Calculated properties

RPBE predicts that V adatom on bare TiN(111), Ti-terminated (remark: the same calculation in r2SCAN+rVV10 missed its lab check on metal adatoms; the program warned about an electronic state; the slab's magnetism may be an artefact) has an adsorption energy from the free atom (negative if bound) of -3.980 eV. transition-state theory on rev-vdW-DF2//r²SCAN+rVV10 predicts that the ligand transfer O* + NbCl5 → O-NbCl4* + Cl*, which hands Cl to a top Al atom (originally bonded to 3 O) on pristine amorphous Al<sub>2</sub>O<sub>3</sub> surface (1.11 nm² surface cell) (remark: not checked against measurements; a higher saddle may lie on the way; a ligand has nearly transferred in the adsorbed state; one patch of a glass that a learned potential made) has a log10 of the rate constant of crossing the barrier in s⁻¹ (from the adsorbed state, 150 °C) of 3.2, a log10 of the rate constant of crossing the barrier in s⁻¹ (from the adsorbed state, 250 °C) of 4.9 and a log10 of the rate constant of crossing the barrier in s⁻¹ (from the adsorbed state, 350 °C) of 6.1. rev-vdW-DF2 gives Ru(C2H5)Cp(CO)2 adsorbed on Ru(0001) precovered with 7.5 CO per nm² (1.59 nm² cell) (remark: this method missed its lab check on clean surfaces) an adsorption energy (negative if bound) of -2.50 eV and a change in adsorption energy from the clean surface (positive if weaker) of 0.31 eV. r²SCAN on HSE06 geometries predicts that S on Si's site next to S on Si's site in diamond cubic Si (Fd-3m) (charge +1, spin 1/2, about D3d symmetry, nucleus: Si with 4 Si at 2.35 to 2.37 Å, 3.8 Å from the atom with the most spin, mean of 12 alike) (remark: probably depends on the cell's size; sensitive to the k-mesh) has a net spin on the atom (in its Voronoi cell) of 0.009 electrons. HSE predicts that O on N's site next to interstitial H in beta-Si3N4 (P63/m) (on the N site with 3 Si neighbours at a mean 1.74 Å, net spin 0 μB at charge -2 and 1 μB at charge -3, in a metastable form at charge -2) (remark: it has rearranged away from the named sites; one charge is never the lowest (negative U); the pair isn't bound at some charges; such barriers missed their lab check, and real ones can be far lower) has a classical capture barrier from the configuration-coordinate curves (electron capture at charge -2) of 0.24 eV. r²SCAN gives a substitutional H on an O site in amorphous indium gallium oxide (In/Ga = 1/2) (remark: a learned potential made the glass; not checked against measurements; leaves out levels buried in the valence band; some of its traps are shallow in r2SCAN, and may ionise in a larger cell) a standard deviation over sites of the filled Kohn-Sham defect level (charge -1) of 0.27 eV. RPBE//rev-vdW-DF2 gives the reaction HCl* → Cl* + H* on Mo(110) precovered with 8.0 Cl per nm² (1.12 nm² cell) (remark: an adsorbed state may be short-lived; the layer rearranges into a higher form than its reference, and a lower one may exist; the saddle is mainly another motion than the bond's breaking) an activation barrier from the adsorbed reactant of 0.81 eV. r²SCAN+rVV10//rev-vdW-DF2 predicts that solid Os(C9H12)(C6H10)(CO) (C9H12 has SMILES C1=CC2CC=CC(C1)C2, C6H10 has SMILES C=C(C)C(=C)C) (molecular crystal, space group P-1, Z = 2 in the primitive cell, hypothetical structure based on the Ru analogue) (remark: the same calculation in rev-vdW-DF2 missed its lab check on differences between like compounds) has a static sublimation energy (no vibrations) of 118.1 kJ/mol and a sublimation enthalpy at 298 K of 114.0 kJ/mol. rev-vdW-DF2 predicts that the elementary step Si<sub>2</sub>Cl<sub>6</sub>* → SiCl<sub>2</sub>SiCl<sub>3</sub>* + Cl* on the Ni/Si-terminated NiSi(111) surface precovered by 0.6 iPr-dad nm⁻² (1.54 nm² cell, iPr-dad: 1,4-diisopropyl-1,4-diazabutadiene) has a Si-Cl distance in the transition state (breaking bond) of 2.20 Å, a magnitude of the transition state's imaginary frequency (rigid slab) of 123 cm-1, a net Bader charge on the adsorbate in the transition state of -0.39 e and a zero-point correction to the forward barrier of -0.03 eV. PBE0-D3(BJ)//ωB97X-D3(BJ) gives Pt(CH<sub>3</sub>)<sub>2</sub>(CO) + HBr → PtH(CH<sub>3</sub>)<sub>2</sub>Br(CO) (gas phase, oxidative addition) (remark: the same calculation in ωB97M-V missed its lab check on activation energies; part of the path wasn't followed, so the barrier may be higher) a transition-state enthalpy at 298 K (relative to the separated reactants, singlet path) of -41.0 kJ/mol. DD-PBE0 on HSE06 geometries gives interstitial Ag in monoclinic HfO2 (P21/c) (charge +2, spin 1/2, about Ci symmetry) a net spin on all the Ag atoms of 0.40 electrons, a net spin on all the Hf atoms of -0.03 electrons and a net spin on all the O atoms of 0.62 electrons. r²SCAN predicts that the F-Sc pair (FC–ScSi) in 4H-carborundum (P6<sub>3</sub>mc, no. 186) (4H phase, q = +2, C and Si lattice sites with 4 C–Si distances of 1.88–1.90 Å and 4 Si–C distances of 1.88–1.89 Å, respectively) has a Bader charge of Si (one atom 2.4 Å from the defect's centre) of 2.78 e, a Bader charge of C (one atom 2.6 Å from the defect's centre) of -2.61 e, a Bader charge of C (one atom 2.7 Å from the defect's centre) of -2.59 e, a Bader charge of Si (mean over 2 atoms 2.7 Å from the defect's centre) of 2.65 e, a Bader charge of C (one atom 2.8 Å from the defect's centre) of -2.60 e and a Bader charge of C (one atom 2.9 Å from the defect's centre) of -2.71 e. r²SCAN gives nickel trialuminide (Pnma, no. 62) (cementite structure with lattice parameters c < a < b, shear on the (010) plane in the [001] direction, remaining stresses relaxed to zero) (remark: this method missed its lab check) an ideal shear strength (first peak of the true stress) of 9.20 GPa and a ratio of the ideal strength to the shear modulus of 0.101. r²SCAN+rVV10//rev-vdW-DF2 gives the transfer of the cyclopentadienyl ring from adsorbed CpHf(N(CH<sub>3</sub>)<sub>2</sub>)2 to the Hf/N-terminated HfN(100) surface to leave adsorbed Hf(N(CH<sub>3</sub>)<sub>2</sub>)2 (remark: this method puts whole depositions too far uphill) a reaction energy (each species adsorbed separately) of 0.06 eV. r²SCAN+rVV10//rev-vdW-DF2 gives the surface reaction MoCl<sub>5</sub>(a) → MoCl<sub>4</sub>(a) + Cl(a) on the Si termination of Mo<sub>3</sub>Si(110) in the presence of 8.9 preadsorbed Si atoms per nm² (surface cell area 1.35 nm²) (remark: this method puts whole depositions too far uphill; it may split as it lands) a reaction energy (each species adsorbed separately) of -0.63 eV. r²SCAN+rVV10 predicts that the reaction O-Fe(iPr-amd)* + H2S → O-Fe(SH)* + HiPr-amd (co-reactant's ligand exchange; following O-H* + Fe(iPr-amd)2 → O-Fe(iPr-amd)* + HiPr-amd; the grafted Fe is bonded to one O and one OH of the surface; iPr-amd = N,N'-diisopropylacetamidinato) on α-cristobalite SiO<sub>2</sub>(101) surface with a single-silanol density of 4.9 nm⁻² (1.63 nm² surface cell) has a zero-point correction to the activation barrier (from the adsorbed state) of -0.05 eV, a zero-point correction to the transition-state energy (relative to the separated reactants) of 0.02 eV, a zero-point correction to the adsorption energy before reaction of 0.07 eV and a zero-point correction to the reaction energy (from the separated reactants to the separated products) of 0.16 eV. LC-ωPBE-D3(BJ)/SMD//B3LYP-D4 gives the aqueous cleavage of the Si-C bond of Si(OH)3-CH3 (a cluster model of a low-k organosilicate) by acid hydrolysis with H3O⁺ (1 further explicit water, etchant at 1 mol/L, dissociative path) (remark: this method missed its lab check; in ωB97M-V/SMD it lies below a neighboring minimum, so is no barrier from that side; with so few waters the separated reactants lie too high, so the etchant seems too reactive) a Gibbs energy of the second transition state relative to the separated reactants (H transfer, 25 °C) of 140.8 kJ/mol. r²SCAN gives an In atom (neighbours O at 2.04, 2.15, 2.22 and 2.24 Å; H at 1.78 Å; nearest metal Ga at 3.07 Å; 1.78 Å from the defect) at an O vacancy holding one H (charge -1; as H on metal; the missing O was bonded to 2 In and 1 Ga; nearest metals In at 1.9 Å, Ga at 1.9 Å, In at 2.4 Å, Zn at 2.6 Å and Zn at 3.3 Å) in amorphous In-Ga-Zn oxide (In:Ga:Zn = 2:1:3) (remark: not checked against measurements; a learned potential made the glass; it may ionize in a larger cell; metals trap two of the electrons, and in HSE06 such forms are almost never as stable as charge +1; without the cell's charged background, about 0.2 eV higher per unit of positive charge; with the core hole its sign may differ) an initial-state In 1s binding-energy shift (relative to its element's mean in the defect-free film) of -0.22 eV and an initial-state In 1s binding-energy shift (relative to the same atom without the defect) of -0.15 eV. RPBE ΔSCF on r²SCAN+rVV10 geometries gives a Cl atom (in Cl3Si; bonded to Si, and to Pt of the surface) of reacted SiHCl3 (split into Cl3Si (on Pt) and H (on Pt)) on pristine platinum (111) substrate (surface coverage 0.94 nm⁻²) (remark: its lab check passed, but had no case like this; other products may be lower) a core-level Cl 2p3/2 binding energy (from the Fermi level, calibrated to one measured line) of 198.69 eV. r²SCAN ΔSCF on r²SCAN+rVV10 geometries gives a C atom (in C4H9O; bonded to O and 3 C) of reacted tBuOH (split into C4H9O (on Si) and H (on Ge)) on Si0.5Ge0.5(100)-(2×1), with one H on each dimer atom (coverage 0.82 per nm²) (remark: one random arrangement of the alloy; other products may be lower) a core-level C 1s binding energy (from the vacuum level of the adsorbate-free surface, calibrated to one measured line) of 291.35 eV. r²SCAN gives a single interstitial Y atom in a-Ta<sub>3</sub>N<sub>5</sub> (charge state +3, averaged over the lowest-energy site in each cell) (remark: a learned potential made the glass) a Bader charge of Y of 2.16 e and a net spin moment of 0.0 μB. rev-vdW-DF2 gives the band of the antisymmetric N-H stretch of weakly hydrogen-bonded NH2 bonded to Ga (one mode per cell) at the reacting site after the step N-H* + HfCl4 → N-HfCl3* + HCl on NH<sub>2</sub>/H-terminated GaN(10-10) (one NH<sub>2</sub> on each surface Ga, one H on each surface N) (cell area 1.0 nm²) (remark: the product may have lower forms) a harmonic wavenumber of 3424 cm-1. r²SCAN predicts that a regular As-As bond with 2 added F atoms near the Al<sub>2</sub>O<sub>3</sub>/As-terminated In<sub>0.5</sub>Ga<sub>0.5</sub>As(001) interface (1.2 Å from interface 2 on the In<sub>0.5</sub>Ga<sub>0.5</sub>As side, bottom As-terminated In<sub>0.5</sub>Ga<sub>0.5</sub>As(001) surface in contact with Al<sub>2</sub>O<sub>3</sub>) (remark: one site in one model; a lower state of another sort isn't counted; the passivant doesn't stay bonded at the defect; includes a wider rearrangement of the stack; not checked against measurements) has a binding energy (positive if bound) relative to 2 separate atoms of interstitial F 8.6 Å into the In0.5Ga0.5As (Fermi level at the VBM of In0.5Ga0.5As) of 3.08 eV, a binding energy (positive if bound) relative to 2 separate atoms of interstitial F 8.6 Å into the In0.5Ga0.5As (Fermi level at mid-gap of In0.5Ga0.5As) of 2.98 eV and a binding energy (positive if bound) relative to 2 separate atoms of interstitial F 8.6 Å into the In0.5Ga0.5As (Fermi level at the CBM of In0.5Ga0.5As) of 2.93 eV. HSE06-D3(BJ)//r²SCAN+rVV10 with a ωB97M-V cluster correction predicts that the etch step (*C)2(*CF)CF + F(g) → (*C)(*CF)CF2 + *C• (F• breaking the C-C back bond) on fluorine-terminated diamond(100) (2×1), a single F on every dimer atom (1.01 nm² surface cell) (remark: not checked against measurements) has an adsorption energy before reaction (negative if bound) of -0.02 eV and a reaction energy (from the separated reactants to the product) of 2.02 eV. r²SCAN on HSE06 geometries gives the Li-Zn pair (LiGa–ZnGa) in β-gallium sesquioxide (C2/m, no. 12) (q = 0, S = 1/2, 4-fold and 4-fold coordinated Ga sites with mean O–Ga distances of 1.84 and 1.84 Å, approximate C1 symmetry) a net spin on all the Ga atoms of -0.02 electrons, a net spin on all the Li atoms of 0.00 electrons, a net spin on all the O atoms of 1.02 electrons and a net spin on all the Zn atoms of 0.00 electrons. transition-state theory on r²SCAN+rVV10 predicts that the reaction H2O(g) + H* → OH* + H2(g) (exchange with a surface group; the molecule's H atom bonds to the surface group's H atom, and the rest of the molecule stays on the surface) at a surface In atom on InN(0001) surface with hydrogen adatoms (0.75 ML H coverage, 1.30 nm² surface cell) (remark: not checked against measurements) has a log10 of the rate constant of crossing the barrier in s⁻¹ (from the adsorbed state, 400 °C) of 8.3, a log10 of the rate constant of crossing the barrier in s⁻¹ (from the adsorbed state, 550 °C) of 9.2 and a log10 of the rate constant of crossing the barrier in s⁻¹ (from the adsorbed state, 700 °C) of 9.8. HSE06 + one-dimensional multiphonon theory predicts that the Be-vacancy pair (BeAl–VN) in wurtzite aluminium nitride (M<sub>tot</sub> = 0 μ_B at q = 0, M<sub>tot</sub> = 1 μ_B at q = -1) (remark: such values missed their lab check badly, and real capture can be far faster) has a direct multiphonon capture cross-section at 300 K (electron capture at charge 0) of 4.5e-16 cm², a direct multiphonon capture cross-section at 150 K (electron capture at charge 0) of 6.5e-16 cm², a direct multiphonon capture cross-section at 450 K (electron capture at charge 0) of 3.6e-16 cm², a direct multiphonon capture coefficient at 300 K (electron capture at charge 0) of 9.6e-09 cm³/s and an activation energy of the capture cross-section near 300 K (electron capture at charge 0) of -0.01 eV. r²SCAN+rVV10 predicts that a polar Pca2_1 HfO<sub>2</sub>(001) slab between two IrAl(110) electrodes held at the same potential (8 cation planes thick, CsCl-type IrAl strained to fit the film, abrupt single-domain model, polarization counted from cubic fluorite, polarized from bottom to top, with one O moved from the film's outermost layer into the electrode at the top interface, one per 79 Å², neutral cell) (remark: this method missed its lab check) has an energy to move that O into the electrode of 3.98 eV. LAK with a full core hole on r²SCAN geometries predicts that an O atom (neighbours Ga at 1.83 Å (which has 4 O), Zn at 1.90 Å (4 O), In at 2.11 Å (6 O)) in non-crystalline In–Ga–Zn oxide with [In]:[Ga]:[Zn] = 2:1:1 (defect-free, melt-quenched sample 7, broadened by 1 eV, energy scale aligned to the experimental peak of ZnO) (remark: such values missed their lab check; a learned potential made the glass) has an onset of the O K-edge absorption (where the cross-section reaches 0.25 Mb) of 532.19 eV, a centroid of the O K-edge absorption (over 528 to 548 eV) of 538.76 eV, a peak energy of the O K-edge absorption (1st of 3 peaks) of 533.6 eV, a peak energy of the O K-edge absorption (2nd of 3 peaks) of 535.8 eV and a peak energy of the O K-edge absorption (3rd of 3 peaks) of 538.5 eV. HSE predicts that the Hf-Zr pair (HfLa–ZrLa) in hexagonal lanthanum sesquioxide (charge +1, spin 1/2, about Cs symmetry, nucleus: La with 7 O at 2.38 to 2.89 Å, 3.49 Å from the atom with the most spin, mean of 2 alike) (remark: this charge is never the stable one) has a net spin on the atom (in its Voronoi cell) of 0.099 electrons, a net s spin on the atom (in its PAW sphere) of 0.001 electrons, a net p spin on the atom (in its PAW sphere) of 0.004 electrons, a net d spin on the atom (in its PAW sphere) of 0.039 electrons and a net f spin on the atom (in its PAW sphere) of 0.010 electrons. GGA-PBEsol predicts that Ruddlesden-Popper Ba5Sn4O13 (stress-free, space group I4/mmm, the ideal Ruddlesden-Popper cell's axes a ≤ b) (remark: its symmetry isn't settled) has a lattice constant a of 4.132 Å, a lattice constant b of 4.132 Å, a lattice constant c of 37.882 Å and a volume per formula unit of 323.32 Å³. r²SCAN+rVV10 predicts that zinc-blende-type AlN alloyed with Fe at a cation fraction of 4.17% (zero external stress, random alloy modelled by one Al<sub>46</sub>Fe<sub>2</sub>N<sub>48</sub> SQS) has a mean Bader charge of Al of 2.49 e, a mean Bader charge of Fe of 1.50 e and a mean Bader charge of N of -2.45 e.